We ran r2SCAN+rVV10 on the etch step (*O)2Si(OH)2 + HF(g) + MeOH(g) → (*O)2SiF(OH) + CH3OH(g) + H2O(g) (HF replacing OH, with MeOH as the proton's relay) on hydroxylated α-quartz SiO2(0001) with 9.7 geminal silanols per nm² (lateral cell area of 1.44 nm²) (remark: this method missed its lab check on barriers) and found that its activation energy Ea, referenced to the adsorbed state is 0.64 eV, its energy of the transition state relative to the isolated reactants is -0.56 eV, its energy barrier of the back reaction from the adsorbed products is 0.51 eV and its largest cumulative energy rise from any state to a later one on the reaction and desorption pathway is 1.19 eV. We ran RPBE//r2SCAN+rVV10 on the etch step (*Ge)2(*GeI)GeI + I2(g) → (*Ge)(*GeI)GeI2 + *GeI (I2 breaking the Ge-Ge back bond) on I-terminated Ge(100)-(2×1) (one I per dimer atom) (periodic slab with a lateral area of 1.28 nm²) (remark: r2SCAN+rVV10 missed its lab check on barriers; a barrierless path may exist; a higher saddle may lie on the way; a lower path may exist; the saddle may be that of another motion) and found that its forward barrier from the adsorbed state is 2.96 eV, its E(TS) − E(separated reactants) is 3.02 eV, its back-reaction barrier is 0.04 eV and its effective barrier (largest energy rise from an earlier to a later state along the pathway) is 3.02 eV.